Relaxed structures from a DFT study of the reaction O-Ta(NMe2)4* + NH2 → O-Ta(NMe2)3(NMeCH2)* + NH3 (hydrogen abstraction by a radical; following O-H* + Ta(NMe2)5 → O-Ta(NMe2)4* + HNMe2; the grafted Ta is bonded to one O of the surface) on α-cristobalite SiO2(101) with 4.9 single silanols per nm²

They can include metastable forms, forms that only their symmetry keeps from distorting, and reference structures, such as a clean host or a free molecule. Many lattices were held, and may come from another functional. Learned potentials proposed many of the starting structures, and made any amorphous part.

A slab (8 C, 41 H, 5 N, 64 O, 32 Si and 1 Ta atoms, net moment 1 μB), relaxed in r2SCAN+rVV10 with the first 40 atoms held:
151
Lattice="12.8567 0 0 -2.0524 12.6918 0 0 0 30" pbc="T T F"
H 7.08 2.814 6
H 3.353 5.987 6
H -0.375 9.16 6
H 8.755 12.333 6
H 1.73 0.184 6.474
H 10.859 3.357 6.474
H 7.132 6.53 6.474
H 3.405 9.703 6.474
O 5.86 1.102 7.332
O 2.133 4.275 7.332
O 11.262 7.448 7.332
O 7.535 10.621 7.332
Si 6.589 2.542 7.355
Si 2.862 5.715 7.355
Si -0.866 8.888 7.355
Si 8.264 12.061 7.355
Si 2.254 0.294 7.843
O 9.266 0.518 7.774
Si 11.383 3.467 7.843
O 5.539 3.691 7.774
Si 7.656 6.64 7.843
O 1.812 6.864 7.774
Si 3.929 9.813 7.843
O 10.942 10.037 7.774
O 0 2.816 7.898
O 9.129 5.989 7.898
O 5.402 9.162 7.898
O 1.675 12.335 7.898
Si 5.232 0.017 8.345
O 2.383 1.84 8.29
Si 1.505 3.19 8.345
O 11.512 5.013 8.29
Si 10.634 6.363 8.345
O 7.785 8.186 8.29
Si 6.907 9.536 8.345
O 4.058 11.358 8.29
O 7.806 2.577 8.414
O 4.078 5.75 8.414
O 0.351 8.923 8.414
O 9.48 12.096 8.414
Si 9.107 1.721 8.849
O 10.408 2.678 8.865
Si 5.377 4.888 8.851
O 6.678 5.846 8.868
Si 1.651 8.069 8.862
O 2.959 9.016 8.865
Si 10.779 11.239 8.854
O -0.774 12.193 8.866
O 5.285 0.657 9.819
O 1.527 3.839 9.82
O 10.676 7 9.823
O 6.889 10.153 9.841
O 8.926 1.153 10.349
O 5.177 4.271 10.333
O 1.449 7.557 10.385
O 10.56 10.679 10.353
Si 4.599 0.389 11.249
O 0.046 2.175 11.216
O 9.122 5.386 11.207
Si 9.96 6.774 11.242
O 1.778 11.654 11.2
Si 0.842 3.587 11.252
O 5.437 8.548 11.342
Si 6.241 9.958 11.309
O 3.544 1.59 11.523
O 8.972 8.011 11.538
O -0.166 4.804 11.585
O 5.266 11.193 11.658
Si 9.381 1.405 11.881
Si 5.618 4.493 11.874
Si 1.89 7.751 11.937
Si 11.053 10.886 11.884
O -0.328 10.284 12.085
O 10.843 0.785 12.168
O 9.518 2.983 12.221
O 7.102 3.915 12.16
O 5.712 6.064 12.206
O 3.351 7.115 12.183
Si 8.647 4.334 12.35
O -1.698 12.453 12.273
O 5.731 0.446 12.397
Si 12.395 1.148 12.373
O 1.999 3.578 12.384
O 11.091 6.751 12.4
Si 4.909 7.45 12.417
O 2.003 9.298 12.4
O 7.431 9.962 12.41
Si 1.203 10.709 12.4
Si 3.307 2.675 12.699
Si -0.423 5.911 12.741
Si 8.749 9.089 12.729
O 8.31 0.687 12.839
O 4.574 3.685 12.821
O 0.82 6.938 12.849
O 10.017 10.09 12.845
Si 5.024 12.316 12.814
O -0.205 1.859 13.824
O 8.888 5.022 13.817
O 1.327 11.566 13.766
O 5.145 7.975 13.935
H 3.109 0.894 14.019
H 0.713 1.822 14.134
O 2.967 1.859 14.075
H 9.809 5.002 14.121
O -0.763 5.153 14.147
O 8.446 8.288 14.118
H -0.438 4.248 14.241
H 8.737 7.368 14.163
H 6.067 8.063 14.214
H 6.474 2.592 14.293
O 4.838 11.665 14.255
H 2.012 11.44 14.523
H 5.139 1.712 15.048
H 6.279 10.011 14.987
H 3.692 9.496 15.149
C 6.076 2.238 15.251
H 1.941 9.346 15.333
H 8.784 2.382 15.36
H 7.846 10.366 15.732
C 2.852 9.748 15.801
N 7.025 1.37 15.915
H 5.833 3.117 15.868
C 6.798 10.113 15.937
N 2.745 11.203 15.977
Ta 4.593 12.166 16.176
C 8.267 2.027 16.263
H 0.663 11.224 16.305
H 6.792 9.148 16.464
N 6.18 11.156 16.749
H 8.932 1.341 16.794
H 2.978 9.227 16.762
C 1.589 11.535 16.808
H 8.08 2.901 16.906
H 1.535 12.613 16.979
H 7.998 11.6 17.702
H 1.619 11.033 17.784
C 6.956 11.368 17.963
H 5.955 2.015 18.117
N 4.089 12.617 18.159
H 4.01 10.543 18.559
H 6.971 10.459 18.582
H 6.574 12.195 18.559
C 5.891 1.122 18.725
C 3.929 11.495 19.09
H 9.556 2.383 19.357
H 8.067 1.743 19.539
H 2.957 11.534 19.593
H 5.53 1.181 19.747
N 9.021 1.712 19.898
H 4.713 11.525 19.855
H 8.983 2.074 20.845

A slab (8 C, 38 H, 4 N, 64 O, 32 Si and 1 Ta atoms, net moment 1 μB), relaxed in r2SCAN+rVV10 with the first 40 atoms held:
147
Lattice="12.8567 0 0 -2.0524 12.6918 0 0 0 30" pbc="T T F"
H 7.08 2.814 6
H 3.353 5.987 6
H -0.375 9.16 6
H 8.755 12.333 6
H 1.73 0.184 6.474
H 10.859 3.357 6.474
H 7.132 6.53 6.474
H 3.405 9.703 6.474
O 5.86 1.102 7.332
O 2.133 4.275 7.332
O 11.262 7.448 7.332
O 7.535 10.621 7.332
Si 6.589 2.542 7.355
Si 2.862 5.715 7.355
Si -0.866 8.888 7.355
Si 8.264 12.061 7.355
Si 2.254 0.294 7.843
O 9.266 0.518 7.774
Si 11.383 3.467 7.843
O 5.539 3.691 7.774
Si 7.656 6.64 7.843
O 1.812 6.864 7.774
Si 3.929 9.813 7.843
O 10.942 10.037 7.774
O 0 2.816 7.898
O 9.129 5.989 7.898
O 5.402 9.162 7.898
O 1.675 12.335 7.898
Si 5.232 0.017 8.345
O 2.383 1.84 8.29
Si 1.505 3.19 8.345
O 11.512 5.013 8.29
Si 10.634 6.363 8.345
O 7.785 8.186 8.29
Si 6.907 9.536 8.345
O 4.058 11.358 8.29
O 7.806 2.577 8.414
O 4.078 5.75 8.414
O 0.351 8.923 8.414
O 9.48 12.096 8.414
Si 9.109 1.723 8.843
O 10.406 2.682 8.863
Si 5.375 4.886 8.858
O 6.678 5.845 8.867
Si 1.652 8.072 8.87
O 2.964 9.012 8.861
Si 10.777 11.237 8.851
O -0.778 12.193 8.865
O 5.303 0.661 9.813
O 1.519 3.827 9.828
O 10.648 6.999 9.828
O 6.912 10.15 9.836
O 8.945 1.143 10.34
O 5.171 4.28 10.346
O 10.529 10.66 10.338
O 1.467 7.595 10.408
O 1.741 11.656 11.134
Si 4.558 0.38 11.214
O 9.087 5.41 11.231
O -0.024 2.234 11.252
Si 0.838 3.609 11.268
Si 9.94 6.79 11.255
O 5.459 8.52 11.322
Si 6.231 9.944 11.279
O 3.533 1.61 11.455
O -0.124 4.866 11.591
O 8.959 8.032 11.575
O 5.225 11.174 11.566
Si 9.37 1.416 11.874
Si 5.58 4.477 11.902
Si 11.043 10.897 11.857
Si 1.871 7.852 11.967
O -0.353 10.282 12.053
O 10.818 0.801 12.232
O 9.485 2.993 12.202
O 7.075 3.93 12.191
O -1.717 12.475 12.194
O 5.634 6.047 12.259
O 3.328 7.211 12.261
O 5.699 0.43 12.375
Si 12.383 1.158 12.385
O 1.987 3.549 12.407
Si 8.619 4.344 12.365
O 11.073 6.762 12.409
Si 4.901 7.473 12.437
O 1.972 9.39 12.43
O 7.398 10.003 12.404
Si 1.15 10.818 12.433
Si 3.287 2.615 12.698
Si -0.413 5.965 12.745
Si 8.727 9.143 12.73
Si 4.998 12.3 12.702
O 8.276 0.665 12.794
O 4.557 3.632 12.841
O 9.987 10.146 12.845
O 0.796 7.023 12.867
O 1.267 11.724 13.721
O 8.883 5.007 13.839
H 3.093 0.721 13.903
O -0.171 1.789 13.864
O 5.224 8.054 13.927
O 2.962 1.718 14.013
H 0.766 1.732 14.122
H 9.811 4.997 14.119
H 6.165 8.195 14.116
O 8.383 8.396 14.148
O 4.865 11.572 14.144
O -0.741 5.2 14.155
H -0.352 4.325 14.272
H 8.731 7.503 14.26
H 7.935 12.123 14.274
H 5.662 1.443 14.792
H 3.307 9.333 14.889
H 2.287 11.489 14.985
C 7.77 11.918 15.334
H 1.603 9.399 15.372
H 7.449 10.877 15.432
C 2.624 9.654 15.677
C 5.637 1.861 15.806
H 6.207 2.8 15.792
N 8.799 0.137 15.877
H 10.252 1.66 15.852
N 2.731 11.117 15.877
H 8.715 12.044 15.871
H 4.587 2.084 16.026
Ta 4.864 11.983 16.017
C 9.225 1.389 16.077
H 5.04 8.893 16.169
H 8.522 2.138 16.417
H 2.86 9.132 16.607
N 6.193 0.923 16.776
H 0.822 11.096 16.793
H 6.596 8.847 17.007
C 1.819 11.519 16.96
H 1.735 12.606 16.988
C 5.55 9.181 17.086
N 5.501 10.621 17.298
H 5.09 8.641 17.925
H 2.199 11.166 17.924
C 6.164 1.406 18.138
H 6.745 2.333 18.242
H 7.403 10.704 18.216
H 5.133 1.62 18.449
C 6.365 11.016 18.4
H 6.364 12.099 18.539
H 6.576 0.66 18.822
H 6.031 10.548 19.337

A slab (8 C, 38 H, 4 N, 64 O, 32 Si and 1 Ta atoms, net moment 1 μB), relaxed in r2SCAN+rVV10 with the first 40 atoms held:
147
Lattice="12.8567 0 0 -2.0524 12.6918 0 0 0 30" pbc="T T F"
H 7.08 2.814 6
H 3.353 5.987 6
H -0.375 9.16 6
H 8.755 12.333 6
H 1.73 0.184 6.474
H 10.859 3.357 6.474
H 7.132 6.53 6.474
H 3.405 9.703 6.474
O 5.86 1.102 7.332
O 2.133 4.275 7.332
O 11.262 7.448 7.332
O 7.535 10.621 7.332
Si 6.589 2.542 7.355
Si 2.862 5.715 7.355
Si -0.866 8.888 7.355
Si 8.264 12.061 7.355
Si 2.254 0.294 7.843
O 9.266 0.518 7.774
Si 11.383 3.467 7.843
O 5.539 3.691 7.774
Si 7.656 6.64 7.843
O 1.812 6.864 7.774
Si 3.929 9.813 7.843
O 10.942 10.037 7.774
O 0 2.816 7.898
O 9.129 5.989 7.898
O 5.402 9.162 7.898
O 1.675 12.335 7.898
Si 5.232 0.017 8.345
O 2.383 1.84 8.29
Si 1.505 3.19 8.345
O 11.512 5.013 8.29
Si 10.634 6.363 8.345
O 7.785 8.186 8.29
Si 6.907 9.536 8.345
O 4.058 11.358 8.29
O 7.806 2.577 8.414
O 4.078 5.75 8.414
O 0.351 8.923 8.414
O 9.48 12.096 8.414
Si 9.108 1.722 8.847
O 10.407 2.68 8.863
Si 5.376 4.887 8.856
O 6.678 5.846 8.867
Si 1.652 8.07 8.863
O 2.959 9.018 8.864
Si 10.779 11.239 8.853
O -0.775 12.194 8.866
O 5.277 0.661 9.818
O 1.518 3.836 9.822
O 10.648 7 9.827
O 6.905 10.159 9.832
O 8.938 1.144 10.342
O 5.178 4.278 10.343
O 1.464 7.557 10.388
O 10.563 10.674 10.351
Si 4.572 0.404 11.241
O 0.007 2.216 11.244
O 9.111 5.401 11.245
O 1.723 11.686 11.187
Si 0.829 3.614 11.257
Si 9.947 6.79 11.259
O 5.452 8.535 11.315
Si 6.228 9.958 11.281
O 3.538 1.62 11.517
O -0.158 4.85 11.579
O 8.963 8.03 11.575
O 5.224 11.183 11.58
Si 9.365 1.402 11.88
Si 5.613 4.497 11.889
Si 1.897 7.779 11.94
Si 11.042 10.907 11.882
O -0.348 10.296 12.117
O 10.825 0.786 12.202
O 9.499 2.978 12.212
O 7.093 3.919 12.179
O 5.698 6.068 12.224
O 3.357 7.154 12.217
O -1.703 12.48 12.241
O 5.701 0.424 12.397
Si 12.379 1.164 12.387
O 1.988 3.601 12.387
Si 8.637 4.332 12.376
O 11.092 6.784 12.404
Si 4.923 7.47 12.426
O 2 9.336 12.369
O 7.405 10.003 12.395
Si 1.185 10.735 12.398
Si 3.293 2.693 12.703
Si -0.419 5.949 12.742
Si 8.724 9.137 12.735
O 8.275 0.657 12.798
O 4.568 3.688 12.837
O 9.989 10.14 12.848
Si 5 12.278 12.758
O 0.821 6.978 12.855
O 8.885 4.995 13.849
O 1.331 11.6 13.76
O -0.207 1.835 13.854
O 5.194 8.034 13.922
H 3.13 0.918 14.046
H 0.721 1.807 14.138
O 2.931 1.874 14.069
O -0.756 5.189 14.148
H 9.804 4.967 14.155
H 6.116 8.21 14.159
O 8.385 8.396 14.15
O 4.828 11.559 14.174
H -0.398 4.3 14.265
H 8.73 7.504 14.277
H 7.868 12.092 14.275
H 2.007 11.448 14.509
H 5.836 1.699 14.664
H 3.494 9.426 14.868
H 1.743 9.418 15.177
H 7.175 10.846 15.321
C 7.596 11.854 15.307
C 2.726 9.668 15.604
C 5.749 2.123 15.672
H 6.432 2.982 15.726
N 8.677 0.136 15.825
H 4.721 2.484 15.786
H 10.245 1.544 15.868
H 8.503 11.856 15.92
N 2.796 11.086 15.972
C 9.196 1.344 16.069
Ta 4.671 12.1 16.073
H 8.551 2.135 16.43
H 0.726 11.181 16.402
H 2.863 9 16.468
N 6.074 1.131 16.689
C 1.693 11.423 16.868
H 1.703 12.492 17.098
N 5.28 11.109 17.7
H 1.731 10.871 17.821
C 5.98 1.649 18.04
H 3.537 9.954 18.011
H 7.129 12.104 17.989
H 6.654 2.508 18.173
H 5.056 9.061 18.213
H 7.205 10.333 18.157
H 4.958 1.993 18.253
C 6.59 11.227 18.338
C 4.558 10.03 18.366
H 6.25 0.876 18.759
H 4.53 10.213 19.45
H 6.461 11.313 19.426

A slab (8 C, 38 H, 4 N, 64 O, 32 Si and 1 Ta atoms, net moment 1 μB), relaxed in r2SCAN+rVV10 with the first 40 atoms held:
147
Lattice="12.8567 0 0 -2.0524 12.6918 0 0 0 30" pbc="T T F"
H 7.08 2.814 6
H 3.353 5.987 6
H -0.375 9.16 6
H 8.755 12.333 6
H 1.73 0.184 6.474
H 10.859 3.357 6.474
H 7.132 6.53 6.474
H 3.405 9.703 6.474
O 5.86 1.102 7.332
O 2.133 4.275 7.332
O 11.262 7.448 7.332
O 7.535 10.621 7.332
Si 6.589 2.542 7.355
Si 2.862 5.715 7.355
Si -0.866 8.888 7.355
Si 8.264 12.061 7.355
Si 2.254 0.294 7.843
O 9.266 0.518 7.774
Si 11.383 3.467 7.843
O 5.539 3.691 7.774
Si 7.656 6.64 7.843
O 1.812 6.864 7.774
Si 3.929 9.813 7.843
O 10.942 10.037 7.774
O 0 2.816 7.898
O 9.129 5.989 7.898
O 5.402 9.162 7.898
O 1.675 12.335 7.898
Si 5.232 0.017 8.345
O 2.383 1.84 8.29
Si 1.505 3.19 8.345
O 11.512 5.013 8.29
Si 10.634 6.363 8.345
O 7.785 8.186 8.29
Si 6.907 9.536 8.345
O 4.058 11.358 8.29
O 7.806 2.577 8.414
O 4.078 5.75 8.414
O 0.351 8.923 8.414
O 9.48 12.096 8.414
Si 9.108 1.721 8.846
O 10.407 2.68 8.864
Si 5.377 4.887 8.856
O 6.679 5.846 8.867
Si 1.652 8.07 8.863
O 2.959 9.017 8.864
Si 10.779 11.239 8.852
O -0.776 12.194 8.866
O 5.281 0.664 9.816
O 1.519 3.836 9.822
O 10.644 6.999 9.829
O 6.905 10.158 9.832
O 8.934 1.136 10.336
O 5.181 4.28 10.344
O 10.561 10.673 10.349
O 1.463 7.56 10.389
Si 4.575 0.404 11.237
O 0.005 2.22 11.244
O 1.731 11.683 11.176
Si 0.831 3.615 11.257
O 9.112 5.404 11.255
Si 9.947 6.793 11.264
O 5.456 8.539 11.325
Si 6.231 9.962 11.284
O 3.538 1.619 11.511
O -0.154 4.852 11.581
O 8.965 8.032 11.586
O 5.23 11.189 11.58
Si 9.365 1.394 11.872
Si 5.614 4.498 11.891
Si 1.899 7.784 11.94
Si 11.048 10.908 11.876
O -0.342 10.296 12.104
O 10.825 0.779 12.187
O 9.501 2.972 12.201
O 7.094 3.918 12.186
O 5.698 6.068 12.229
O 3.358 7.155 12.213
O -1.697 12.481 12.232
O 5.701 0.428 12.396
Si 12.376 1.16 12.379
O 1.989 3.597 12.389
Si 8.64 4.325 12.376
O 11.094 6.785 12.407
Si 4.922 7.471 12.431
O 2.003 9.339 12.373
O 7.411 10.011 12.392
Si 1.189 10.741 12.393
Si 3.294 2.687 12.701
Si -0.415 5.952 12.742
Si 8.729 9.148 12.739
O 8.266 0.674 12.799
O 4.568 3.686 12.836
O 9.999 10.143 12.848
Si 5 12.282 12.76
O 0.824 6.982 12.857
O 1.326 11.616 13.747
O -0.219 1.823 13.852
O 8.896 4.959 13.861
O 5.183 8.031 13.93
H 3.124 0.903 14.027
H 0.708 1.794 14.139
O 2.936 1.862 14.064
H 9.825 4.971 14.139
O -0.755 5.191 14.148
H 6.102 8.208 14.175
O 8.379 8.426 14.161
O 4.818 11.561 14.174
H -0.387 4.307 14.268
H 8.768 7.56 14.332
H 2 11.476 14.518
H 5.884 1.804 14.65
H 3.485 9.461 14.887
H 7.331 11.019 14.994
H 8.566 12.431 15.025
H 8.684 2.178 15.234
H 1.731 9.445 15.17
C 7.571 12.048 15.239
C 2.704 9.714 15.606
C 5.749 2.203 15.663
H 4.713 2.548 15.743
N 8.684 0.134 15.753
H 6.418 3.068 15.771
N 2.753 11.144 15.934
C 9.091 1.518 16.008
H 10.181 1.611 15.998
Ta 4.638 12.151 16.056
H 0.688 11.205 16.385
H 2.835 9.072 16.489
N 6.046 1.19 16.668
C 1.653 11.49 16.831
H 8.713 1.858 16.975
H 1.637 12.568 17.014
N 5.259 11.184 17.69
H 1.715 10.981 17.807
C 5.88 1.678 18.023
H 3.506 10.048 18.008
H 7.128 12.149 17.954
H 4.843 1.998 18.196
H 6.527 2.549 18.204
H 5.015 9.141 18.22
H 7.16 10.398 18.224
C 6.559 11.311 18.346
C 4.527 10.116 18.364
H 6.131 0.896 18.741
H 4.498 10.308 19.446
H 6.411 11.46 19.425

A slab (8 C, 38 H, 4 N, 64 O, 32 Si and 1 Ta atoms, net moment 1 μB), relaxed in r2SCAN+rVV10 with the first 40 atoms held:
147
Lattice="12.8567 0 0 -2.0524 12.6918 0 0 0 30" pbc="T T F"
H 7.08 2.814 6
H 3.353 5.987 6
H -0.375 9.16 6
H 8.755 12.333 6
H 1.73 0.184 6.474
H 10.859 3.357 6.474
H 7.132 6.53 6.474
H 3.405 9.703 6.474
O 5.86 1.102 7.332
O 2.133 4.275 7.332
O 11.262 7.448 7.332
O 7.535 10.621 7.332
Si 6.589 2.542 7.355
Si 2.862 5.715 7.355
Si -0.866 8.888 7.355
Si 8.264 12.061 7.355
Si 2.254 0.294 7.843
O 9.266 0.518 7.774
Si 11.383 3.467 7.843
O 5.539 3.691 7.774
Si 7.656 6.64 7.843
O 1.812 6.864 7.774
Si 3.929 9.813 7.843
O 10.942 10.037 7.774
O 0 2.816 7.898
O 9.129 5.989 7.898
O 5.402 9.162 7.898
O 1.675 12.335 7.898
Si 5.232 0.017 8.345
O 2.383 1.84 8.29
Si 1.505 3.19 8.345
O 11.512 5.013 8.29
Si 10.634 6.363 8.345
O 7.785 8.186 8.29
Si 6.907 9.536 8.345
O 4.058 11.358 8.29
O 7.806 2.577 8.414
O 4.078 5.75 8.414
O 0.351 8.923 8.414
O 9.48 12.096 8.414
Si 9.107 1.721 8.85
O 10.408 2.678 8.865
Si 5.377 4.887 8.853
O 6.678 5.847 8.868
Si 1.652 8.069 8.861
O 2.957 9.018 8.865
Si 10.778 11.239 8.852
O -0.773 12.191 8.867
O 5.289 0.658 9.817
O 1.529 3.842 9.818
O 10.677 6.999 9.823
O 6.87 10.164 9.84
O 8.93 1.149 10.349
O 5.183 4.264 10.334
O 10.549 10.676 10.348
O 1.462 7.545 10.383
Si 4.61 0.395 11.25
O 0.071 2.165 11.218
O 9.144 5.369 11.208
Si 9.97 6.764 11.246
O 1.789 11.658 11.21
Si 0.853 3.585 11.253
O 5.452 8.535 11.336
Si 6.238 9.956 11.315
O 3.548 1.591 11.519
O -0.162 4.794 11.59
O 8.974 7.993 11.551
O 5.246 11.164 11.714
Si 9.395 1.388 11.881
Si 5.636 4.477 11.874
Si 1.906 7.738 11.934
Si 11.055 10.875 11.874
O -0.322 10.266 12.048
O 10.862 0.774 12.156
O 9.53 2.965 12.229
O 7.12 3.9 12.155
O 5.727 6.049 12.203
O 3.369 7.112 12.195
O -1.682 12.438 12.271
O 5.741 0.462 12.394
Si 12.413 1.137 12.371
O 2.018 3.591 12.378
Si 8.663 4.318 12.351
O 11.107 6.75 12.399
Si 4.931 7.438 12.415
O 2.014 9.289 12.386
O 7.445 9.965 12.397
Si 1.202 10.69 12.378
Si 3.317 2.676 12.696
Si -0.412 5.905 12.744
Si 8.754 9.085 12.729
O 8.334 0.654 12.838
O 4.596 3.668 12.827
O 0.836 6.928 12.848
O 10.031 10.075 12.843
Si 5.017 12.32 12.845
O -0.186 1.844 13.822
O 8.899 5.011 13.816
O 1.298 11.522 13.769
O 5.195 7.964 13.929
H 3.157 0.915 14.048
H 0.735 1.806 14.128
O 2.95 1.866 14.066
H 9.814 4.979 14.133
O 8.433 8.301 14.124
O -0.75 5.155 14.153
H 8.749 7.39 14.194
H 6.123 8.031 14.194
H -0.425 4.251 14.254
O 4.801 11.74 14.309
H 1.96 11.345 14.496
H 7.477 2.642 14.768
H 6.164 9.975 15.049
H 3.752 9.435 15.054
H 2.007 9.183 15.203
H 5.035 2.897 15.331
H 7.67 10.871 15.263
H 8.4 1.376 15.595
C 7.575 2.088 15.711
C 2.897 9.571 15.719
C 6.852 10.365 15.793
N 6.333 1.401 16.032
N 2.72 10.984 16.065
C 5.226 2.311 16.237
Ta 4.373 12.15 16.24
H 0.63 10.888 16.311
H 7.277 9.538 16.368
H 4.313 1.766 16.485
H 7.844 2.801 16.504
H 3.047 8.954 16.617
N 6.161 11.292 16.69
C 1.524 11.179 16.879
H 5.443 3.014 17.054
H 1.419 12.227 17.168
H 8.013 11.501 17.699
C 6.964 11.771 17.691
H 1.555 10.573 17.793
N 4.062 12.359 18.234
H 3.882 10.264 18.431
H 6.555 12.438 18.434
H 6.406 1.728 18.51
C 6.191 0.832 19.089
C 3.947 11.162 19.052
H 5.252 0.988 19.643
H 4.825 11.048 19.705
H 3.058 11.2 19.698
H 6.985 0.716 19.845

A slab (8 C, 38 H, 4 N, 64 O, 32 Si and 1 Ta atoms, net moment 1 μB), relaxed in r2SCAN+rVV10 with the first 40 atoms held:
147
Lattice="12.8567 0 0 -2.0524 12.6918 0 0 0 30" pbc="T T F"
H 7.08 2.814 6
H 3.353 5.987 6
H -0.375 9.16 6
H 8.755 12.333 6
H 1.73 0.184 6.474
H 10.859 3.357 6.474
H 7.132 6.53 6.474
H 3.405 9.703 6.474
O 5.86 1.102 7.332
O 2.133 4.275 7.332
O 11.262 7.448 7.332
O 7.535 10.621 7.332
Si 6.589 2.542 7.355
Si 2.862 5.715 7.355
Si -0.866 8.888 7.355
Si 8.264 12.061 7.355
Si 2.254 0.294 7.843
O 9.266 0.518 7.774
Si 11.383 3.467 7.843
O 5.539 3.691 7.774
Si 7.656 6.64 7.843
O 1.812 6.864 7.774
Si 3.929 9.813 7.843
O 10.942 10.037 7.774
O 0 2.816 7.898
O 9.129 5.989 7.898
O 5.402 9.162 7.898
O 1.675 12.335 7.898
Si 5.232 0.017 8.345
O 2.383 1.84 8.29
Si 1.505 3.19 8.345
O 11.512 5.013 8.29
Si 10.634 6.363 8.345
O 7.785 8.186 8.29
Si 6.907 9.536 8.345
O 4.058 11.358 8.29
O 7.806 2.577 8.414
O 4.078 5.75 8.414
O 0.351 8.923 8.414
O 9.48 12.096 8.414
Si 9.107 1.721 8.85
O 10.408 2.678 8.865
Si 5.377 4.889 8.851
O 6.679 5.847 8.867
Si 1.651 8.07 8.862
O 2.959 9.017 8.865
Si 10.779 11.239 8.853
O -0.774 12.193 8.867
O 5.283 0.656 9.821
O 1.525 3.836 9.822
O 10.676 7.001 9.822
O 6.891 10.153 9.84
O 8.925 1.154 10.349
O 5.182 4.274 10.335
O 1.45 7.555 10.384
O 10.557 10.677 10.351
O 0.043 2.176 11.225
O 9.122 5.383 11.201
Si 9.956 6.774 11.239
O 1.769 11.661 11.203
Si 4.598 0.393 11.253
Si 0.839 3.588 11.255
O 5.428 8.553 11.339
Si 6.235 9.961 11.304
O 3.546 1.597 11.529
O 8.966 8.009 11.533
O -0.168 4.806 11.585
O 5.261 11.2 11.641
Si 9.375 1.403 11.883
Si 5.62 4.502 11.876
Si 1.889 7.75 11.936
Si 11.045 10.884 11.882
O -0.334 10.282 12.085
O 10.838 0.785 12.171
O 9.511 2.982 12.225
O 7.1 3.921 12.172
O 5.713 6.074 12.206
O 3.35 7.116 12.188
Si 8.646 4.337 12.35
O -1.704 12.45 12.273
O 5.724 0.442 12.408
Si 12.39 1.146 12.378
O 1.994 3.581 12.388
O 11.088 6.754 12.397
Si 4.907 7.458 12.42
O 2.001 9.3 12.394
O 7.425 9.962 12.406
Si 1.196 10.706 12.393
Si 3.308 2.684 12.703
Si -0.427 5.915 12.739
Si 8.742 9.086 12.725
O 8.305 0.679 12.838
O 4.569 3.699 12.819
O 0.817 6.941 12.848
O 10.01 10.087 12.843
Si 5.02 12.308 12.812
O -0.213 1.848 13.834
O 8.894 5.037 13.81
O 1.312 11.556 13.768
O 5.14 7.987 13.936
H 3.133 0.915 14.038
H 0.707 1.82 14.138
O 2.97 1.875 14.083
H 9.815 5.017 14.115
O -0.77 5.16 14.146
O 8.442 8.282 14.112
H -0.442 4.257 14.247
H 8.719 7.357 14.15
H 6.06 8.092 14.215
O 4.843 11.629 14.24
H 2.006 11.434 14.491
H 5.98 2.771 14.628
H 6.367 10.069 14.929
H 8.465 2.522 14.96
H 3.68 9.482 15.188
H 1.92 9.378 15.322
H 4.902 1.808 15.645
C 5.872 2.315 15.619
H 7.931 10.539 15.613
C 2.829 9.745 15.822
N 6.952 1.387 15.88
C 8.258 2.019 15.913
C 6.908 10.22 15.859
N 2.762 11.196 16.034
H 9.042 1.278 16.083
Ta 4.587 12.173 16.154
H 0.672 11.296 16.3
H 5.848 3.123 16.366
H 6.988 9.265 16.397
H 8.308 2.776 16.71
N 6.244 11.226 16.678
H 2.913 9.198 16.773
C 1.596 11.552 16.836
H 1.582 12.626 17.043
H 8.052 11.761 17.602
H 1.577 11.019 17.797
C 7.028 11.474 17.879
N 4.189 12.579 18.171
H 6.499 1.963 18.309
H 3.816 10.516 18.443
H 7.104 10.568 18.498
H 6.6 12.278 18.478
C 6.277 1.051 18.843
C 3.932 11.424 19.038
H 3.025 11.572 19.634
H 4.772 11.274 19.725
H 6.048 1.079 19.904
